DFT results

r²SCAN predicts that tellurium-vacancy-assisted migration of tellurium-site chlorine in zinc-blende ZnTe (charge state +1) (remark: this method missed its lab check) has a migration energy Em for 3D transport of 1.96 eV.

r2SCAN+rVV10 gives the (110) facet of orthorhombic intermetallic Ba₂ZnBi₂ [No. 72] (outermost layer Ba, subsurface Bi, from the bulk band edges) an ionization energy of 2.57 eV.

r2SCAN+rVV10 predicts that orthorhombic C₁₀H₈Cl₂MnN₂ [No. 50] has an exfoliation energy (E_exf) of 19.9 meV Å⁻², an E_exf per atom of 36 meV/atom, a single-layer ionization energy (IE) of 4.42 eV, a depth of the monolayer conduction band minimum below the vacuum level of 3.59 eV and a layer thickness d (between outermost atomic centres) of 4.12 Å.

r²SCAN predicts that the (10-11) surface of Zr5Sn3N [P63/mcm] (ending in half a plane of ZrSn over ZrSn and Zr) has a Δz of surface Sn (positive away from the slab center) of 0.12 Å and a Δz of surface Zr (positive away from the slab center) of -0.47 Å.

r²SCAN gives a neutral Sr vacancy in SrNbF7 [P21/m] (Sr-rich) a ΔEf of 15.54 eV.

r2SCAN+rVV10 predicts that the (001) facet of monoclinic vanadium sulfide (V₇S₁₂) [No. 12] (outermost layer 3 S, subsurface 3 V, 3 S and V) has a surface energy of 0.21 J m-2.

r2SCAN+rVV10 with HSE06 band edges gives a vacant germanium site (Va_Ge) in stannite Cu₂CdGeTe₄ (remark: further charges may be stable) a (2+/2-) thermodynamic transition level above the valence band edge of 0.26 eV, a (2+/2-) thermodynamic transition level below the conduction band edge of 0.43 eV, a (2-/3-) thermodynamic transition level above the valence band edge of 0.64 eV and a (2-/3-) thermodynamic transition level below the conduction band edge of 0.05 eV.

DD-RSH-CAM gives a vacant oxygen site (Va_O) in δ′-strontium metasilicate [No. 14] (reduced coordinates (0.4, 0.63, 0.55), position 4e) (remark: further charges may be stable) a (2+/0) thermodynamic transition level above the valence band edge of 5.20 eV and a (2+/0) thermodynamic transition level below the conduction band edge of 3.57 eV.

r²SCAN predicts that the (103) surface of ZrFe2Si2 [I4/mmm] (ending in Fe over Si) has an average surface stress (fxx + fyy)/2 (positive in tension) of 0.9 N/m.

r2SCAN with HSE06 band edges gives potassium-site strontium (Sr_K) in β-salt of tartar [No. 15] (at (0, 0, 0) on Wyckoff site 4a, growth optimized to form this defect) (remark: further charges may be stable) a defect formation energy at the valence band maximum (q = +1) of -2.96 eV and a defect formation energy at the valence band maximum (q = -1) of 7.69 eV.

DD-RSH-CAM gives a beryllium self-interstitial (Beᵢ) in tetragonal cadmium beryllium sulfide (CdBeS₂) [No. 122] (remark: further charges may be stable) a (2+/0) thermodynamic transition level above the valence band edge of 3.09 eV and a (2+/0) thermodynamic transition level below the conduction band edge of 0.97 eV.

r²SCAN predicts that the (001) surface of Y2Ni3RhGa4 [P-4m2] (ending in Ni over 2 Ga and, on the other side, ending in Y over Ga) has an avg. surface energy γs of 1.75 J m-2 and an average isotropic surface stress (positive = tensile) of 0.6 N/m.

r2SCAN with HSE06 band edges gives a vacant lanthanum site (Va_La) in monoclinic barium lanthanum silver sulfide (Ba₂LaAg₅S₆) [No. 12] (in the growth limit that most favours this defect) (remark: further charges may be stable) a defect formation energy at the valence band maximum (q = +1) of 1.91 eV, a defect formation energy at the valence band maximum (q = 0) of 2.77 eV, a defect formation energy at the valence band maximum (q = -1) of 3.09 eV and a defect formation energy at the valence band maximum (q = -3) of 4.11 eV.

r2SCAN+rVV10 predicts that monoclinic Ge₃AsP₂ [No. 12] has a theoretical single-layer band gap of 1.89 eV and a theoretical monolayer direct band gap of 2.02 eV.

r2SCAN+rVV10 gives the (100) facet of monoclinic CsOH·3H₂O [No. 14] (outermost layer Cs, subsurface O, from the bulk band edges) an EA of 0.45 eV.

r2SCAN with HSE06 band edges predicts that oxygen-site fluorine (F_O) in triclinic ordered Hf₀.₇₅Zr₀.₂₅O₂ [No. 1] (at (0.34, 0.64, 0.6) on Wyckoff site 1a, growth optimized to form this defect) has a formation energy (EF = Eg/2) of -1.39 eV.

HSE06 predicts that the (100) surface of Zn3Sb4O6F6 [I-43m] (ending in half a plane of O2F2 over 2 Sb, from the bulk band edges) has an ionization energy of 7.99 eV.

r2SCAN+rVV10 predicts that monoclinic C₅H₄N₂O₇U [No. 14] has a dNN(O–H) of 0.98 Å, a dNN(N–H) of 1.03 Å, a dNN(C–H) of 1.08 Å, a dNN(C–O) of 1.25 Å, a dNN(N–N) of 1.32 Å and a dNN(C–N) of 1.34 Å.

r2SCAN+U predicts that the (010) facet of monoclinic cesium vanadium fluoride (CsVF₄) [No. 13] (outermost layer Cs, subsurface Cs and 4 F) has an average surface stress (fxx + fyy)/2 (positive in tension) of -0.5 N/m.

r²SCAN gives the (010) facet of orthorhombic KCuO₂ (potassium cuprate(III)) [No. 63] (outermost layer K, subsurface 2 O) an average surface stress (fxx + fyy)/2 (positive in tension) of 0.3 N/m.

r2SCAN+rVV10 with HSE06 band edges gives gallium-site silicon (Si_Ga) in orthorhombic bismuth gallium sulfide (Bi₃GaS₆) [No. 36] a (1+/0) thermodynamic transition level above the valence band edge of 2.14 eV and a donor ionization energy (1+/0) of 0.00 eV.

HSE06 gives the chlorine-titanium pair (Cl_C–Ti_Si) in 4H-carborundum a (3+/2+) thermodynamic transition level above the valence band edge of 1.59 eV, a (3+/2+) thermodynamic transition level below the conduction band edge of 1.55 eV, a (2+/1+) thermodynamic transition level above the valence band edge of 2.22 eV, a (2+/1+) thermodynamic transition level below the conduction band edge of 0.92 eV, a (1+/0) thermodynamic transition level above the valence band edge of 2.67 eV and a donor ionization energy (1+/0) of 0.47 eV.

r2SCAN with HSE06 band edges predicts that Ge vacancy in AgAlGe2O6 [C2/c] (in equilibrium with the phases into which the crystal would decompose) (remark: further charges may be stable) has a defect formation energy at the valence band maximum (q = +1) of 4.89 eV, a defect formation energy at the valence band maximum (q = 0) of 5.08 eV, a defect formation energy at the valence band maximum (q = -1) of 6.59 eV, a defect formation energy at the valence band maximum (q = -2) of 7.14 eV, a defect formation energy at the valence band maximum (q = -3) of 9.35 eV and a defect formation energy at the valence band maximum (q = -4) of 12.68 eV.

HSE06 predicts that the (10-1) facet of monoclinic ordered SrSn₀.₅Ge₀.₅Te₂ [No. 10] (outermost layer SrGeTe₂, subsurface Te, from the bulk band edges) has an EA of 2.89 eV.

r2SCAN+rVV10 gives the (0001) surface of Na2Se2 [P63/mmc] (ending in half a plane of Na over Se) a surface energy of 0.47 J m-2.

HSE06 predicts that Crᵢ migration in orthorhombic disilicon dinitride oxide (charge state +1, unpaired electrons: 5) has a migration barrier along [0 0 1] of 0.34 eV.

r2SCAN+rVV10 predicts that As2Se3 [P21/m] has an exfoliation energy (E_exf) of 19.2 meV Å⁻², an E_exf per atom of 48 meV/atom, a single-layer ionization energy (IE) of 5.52 eV and a depth of the monolayer conduction band minimum below the vacuum level of 4.50 eV.

r²SCAN gives the (100) surface of ErCoSi [Pnma] (ending in Si over Co) an average surface stress (fxx + fyy)/2 (positive in tension) of 1.4 N/m.

r2SCAN+rVV10 gives the (11-20) facet of rhombohedral nickel scandium bromide (NiSc₇Br₁₂) [No. 148] (outermost layer Br, subsurface Br, Br and Sc) a site-projected magnetic moment of the outermost Sc atoms of 0.01 μ_B.

r²SCAN predicts that the (100) facet of cubic intermetallic TiW₇ [No. 229] (outermost layer 4 W, subsurface TiW₃) has a work function of 4.18 eV.

r2SCAN with HSE06 band edges gives F on O's site in SrZnSn(PO4)2 [P-1] (site 2i at 0.17 0.49 0.39) a (1+/0) thermodynamic transition level above the valence band edge of 2.93 eV, a donor ionization energy (1+/0) of 1.59 eV, an acceptor ionization energy (0/1-) of 2.99 eV and a (0/1-) thermodynamic transition level below the conduction band edge of 1.53 eV.

HSE06 gives the (011) surface of Ba2ScGaO5 [Imma] (ending in half a plane of Sc over O, from the bulk band edges) an EA of -0.12 eV.